DFT results

r²SCAN+rVV10 with HSE06 band edges gives CuGaO₂(011̄2) covered by Pt(100) (remark: this method failed a lab check: a barrier's change between two metals on one substrate) a φBn of 1.44 eV and a φBp of 1.01 eV.

r²SCAN+rVV10 predicts that Pd(001) on TiO2(101) (anatase structure) (remark: this method failed a lab check: a work of adhesion's change between two substrates) has a work of interfacial separation per unit area of 1.05 J/m^2, an interfacial work of adhesion (bounded above by 2γ of the metal) of 1.05 J/m^2 and a Young contact angle θY of 120 degrees.

r²SCAN+rVV10 gives a Ta₂C(011̄1)/YScO₃(001) stack a shortest nearest-neighbour distance across the interface of 1.98 Å and an interfacial dipole of 1.69 eV.

r2SCAN predicts that cubic C₄NbZr₃ (space group Pm3̄m, No. 221) has a cell volume per atom of 12.6 Å³/atom.

r²SCAN+rVV10 with HSE06 band edges gives the Si(110)/SrCN₂(011̄2) interface a valence band step from SrCN₂ to Si of 3.05 eV and a conduction band step from SrCN₂ to Si of -0.242 eV.

r²SCAN+rVV10 predicts that a TaNi₂(001)/TaAs(001) stack has a shortest nearest-neighbour distance across the interface of 2.34 Å and a contact potential difference Φ(TaNi₂) − Φ(TaAs) of 0.937 eV.

r²SCAN+rVV10 predicts that a LuIr₂(100)/polar orthorhombic ZrO₂(100) stack has a shortest nearest-neighbour distance across the interface of 2.10 Å and an interfacial dipole of -0.925 eV.

r²SCAN+rVV10 predicts that P-6m2 InSe(0001) on P4/nmm LaOCl(001) has an interface separation energy of 0.189 J/m^2, a shortest nearest-neighbour distance across the interface of 3.49 Å and an interfacial dipole of -0.0180 eV.

r²SCAN with HSE06 band edges gives Ru₃Ir/amorphous Al₂O₃ (remark: a learned potential made the glass; doubtful) a φBp of 3.84 eV.

r²SCAN+rVV10 predicts that Pnma LaInO3(100) on Pm-3m BaSnO3(110) has an interface separation energy of 2.89 J/m^2, a shortest nearest-neighbour distance across the interface of 2.07 Å and an interfacial dipole of -0.253 eV.

r²SCAN+rVV10 gives a WN(101̄2)/Ba₂ZrO₄(001) stack, lattice match 2 (remark: this method failed a lab check: work of separation) an interface separation energy of 1.95 J/m^2.

r²SCAN+rVV10 predicts that P4/mmm TiAl(110) on Cmcm AgCuS(010) (remark: this method failed a lab check: work of separation) has an interface separation energy of 2.33 J/m^2.

r²SCAN+rVV10 with HSE06 band edges predicts that the Ba₂ZrO₄(001)/Cu₂O(110) interface has a valence band step from Cu₂O to Ba₂ZrO₄ of -1.71 eV and a conduction band step from Cu₂O to Ba₂ZrO₄ of 0.945 eV.

r²SCAN+rVV10 predicts that a ThN(100)/PaN(100) stack has an interface separation energy of 3.57 J/m^2, a shortest nearest-neighbour distance across the interface of 2.47 Å and a contact potential difference Φ(ThN) − Φ(PaN) of 0.164 eV.

HSE06 with r²SCAN's spin-orbit shift predicts that 1L-HfSe₃/1L-HfNCl has a theoretical band gap Eg of HfNCl of 3.37 eV and a theoretical band gap Eg of HfSe₃ of 1.05 eV.

r²SCAN+rVV10 predicts that P63/mmc Os(0001) on P63/mmc Mg(0001) has an interface separation energy of 3.09 J/m^2, a shortest nearest-neighbour distance across the interface of 2.63 Å and a contact potential difference Φ(Os) − Φ(Mg) of 1.60 eV.

r²SCAN+rVV10 predicts that a Ni₂Ge(001)/MgAl₂Se₄(0001) stack has a shortest nearest-neighbour distance across the interface of 2.37 Å and an interfacial dipole of 0.936 eV.

r²SCAN+rVV10 predicts that Im-3 IrP3(100) on Fm-3m LaN(100) has an interface separation energy of 1.84 J/m^2, a shortest nearest-neighbour distance across the interface of 1.67 Å and an interfacial dipole of 2.74 eV.

r²SCAN+rVV10 gives an ε-GaSe(0001)/Na₄OI₂(001) stack an interface separation energy of 0.180 J/m^2, a shortest nearest-neighbour distance across the interface of 3.88 Å and an interfacial dipole of 0.0651 eV.

r²SCAN+rVV10 gives P21/m TiS3(001) on P4/nmm AgLaOS(102) an interface separation energy of 0.506 J/m^2, a shortest nearest-neighbour distance across the interface of 2.61 Å and an interfacial dipole of 0.323 eV.

r²SCAN+rVV10 with HSE06 band edges predicts that the CoCr₂O₄(111)/WSe₂(0001) interface has a valence band step from WSe₂ to CoCr₂O₄ of -1.07 eV and a conduction band step from WSe₂ to CoCr₂O₄ of 1.37 eV.

r²SCAN+rVV10 with HSE06 band edges predicts that the LiCoO₂(101̄4)/InP(100) interface, lattice match 2 has a valence band step from InP to LiCoO₂ of -1.71 eV and a conduction band step from InP to LiCoO₂ of 1.16 eV.

r²SCAN+rVV10 with HSE06 band edges gives F-43m GaSb(100) on Pnma Sb2Se3(100) a valence band step from Sb₂Se₃ to GaSb of 1.07 eV and a conduction band step from Sb₂Se₃ to GaSb of 0.342 eV.

r²SCAN+rVV10 with HSE06 band edges predicts that Fd-3m Ca2Nb2O7(110) on P42/nmc ZrO2(100) has a valence band step from ZrO₂ to Ca₂Nb₂O₇ of 1.32 eV and a conduction band step from ZrO₂ to Ca₂Nb₂O₇ of -1.45 eV.

r2SCAN predicts that tetragonal ordered Ni₃Sn₀.₅Si₀.₅ (space group P4/mmm, No. 123) has a density of 9.03 g/cm3, a decomposition energy ΔEd (compound minus competing phases) of 15 meV per atom, an E_coh of 4.75 eV per atom and a density of states at the Fermi energy of 0.48 per eV per atom.

r²SCAN+rVV10 with HSE06 band edges gives Cc Cu2GeS3(010) on Fd-3m Si(110) a valence band step from Si to Cu₂GeS₃ of 0.0129 eV and a conduction band step from Si to Cu₂GeS₃ of 0.127 eV.

r²SCAN+rVV10 gives a Pd(110)/Th₂N₂Te(103) stack a shortest nearest-neighbour distance across the interface of 2.03 Å and an interfacial dipole of 0.976 eV.

r²SCAN+rVV10 gives P-3m1 PtTe2(0001) on P-62m SrAs(10-10) (remark: this method failed a lab check: work of separation) an interface separation energy of 0.786 J/m^2.

r²SCAN+rVV10 with HSE06 band edges gives the K₃Sb(0001)/Ge(111) interface a valence band step from Ge to K₃Sb of -0.568 eV and a conduction band step from Ge to K₃Sb of -0.370 eV.

HSE06 with r²SCAN's spin-orbit shift predicts that 1L-PbFI/1L-MoTeS has a theoretical band gap Eg of MoTeS of 1.49 eV and a theoretical band gap Eg of PbFI of 2.77 eV.

HSE06 + SOC predicts that the AlAsSb (75% Sb)/AlSb heterojunction on a (001) AlAs₀.₂₅Sb₀.₇₅ substrate has a conduction band step from AlAs₀.₂₅Sb₀.₇₅ to AlSb of 0.0687 eV, a valence band step from AlSb to AlAs₀.₂₅Sb₀.₇₅ of -0.198 eV, a theoretical band gap Eg of AlAs₀.₂₅Sb₀.₇₅ of 1.47 eV and a theoretical band gap Eg of AlSb of 1.34 eV.

r²SCAN+rVV10 with HSE06 band edges predicts that the cubic ZnS(110)/CaCO₃(213̄4) interface has a valence band step from CaCO₃ to ZnS of 1.90 eV and a conduction band step from CaCO₃ to ZnS of -1.83 eV.